1. Ag-doped Rh(111) (one substitutional Ag in the topmost layer): rev-vdW-DF2 (remark: this method missed its lab check on pure metals) substitution energy (Ag taken from solid Ag, Rh returned to solid Rh) 0.04 eV, segregation energy (from the like site 4.3 Å deep, negative if this site is favored) -1.15 eV
2. single Al-for-Ni substitution 0.1 Å under the mixed Ni–Si termination of NiSi(010), lattice parameters b < a < c: BEEF-vdW on rescaled rev-vdW-DF2 geometries (remark: the same calculation in rev-vdW-DF2 missed its lab check on pure metals) substitution energy (Al taken from solid Al, Ni returned to ferromagnetic solid Ni) 0.49 eV, segregation energy (from the like site 5.0 Å deep, negative if this site is favored) -1.38 eV
3. substitutional Ag on one Si site 4.4 Å below the Si-terminated C54-TiSi2(111) surface, lattice constants ordered a < b < c: r2SCAN+rVV10 on rescaled rev-vdW-DF2 geometries (remark: the same calculation in rev-vdW-DF2 missed its lab check on pure metals; the clean surface is partly reconstructed) substitution energy (Ag taken from solid Ag, Si returned to solid Si) 2.04 eV
4. substitutional B at the Mo site 1.1 Å below the Si-terminated (112) surface of tetragonal MoSi2, B moves off-site on relaxation: rev-vdW-DF2 (remark: this method missed its lab check on pure metals; metastable, as a structure with a displaced host atom lies lower) substitution energy (B taken from gaseous BH3 minus 3/2 H2, Mo returned to solid Mo) 2.86 eV
5. B in place of one Mo atom 4.6 Å below the Mo(100) surface: BEEF-vdW on rescaled rev-vdW-DF2 geometries (remark: the same calculation in rev-vdW-DF2 missed its lab check on pure metals) substitution energy (B taken from gaseous BH3 minus 3/2 H2, Mo returned to solid Mo) 1.45 eV